Calculated properties

At the r²SCAN+rVV10 with HSE06 band edges level, BeTe(100) grown on BaS(100) shows a VBO (BeTe relative to BaS) of 0.889 eV and a CBO (BeTe relative to BaS) of 0.208 eV.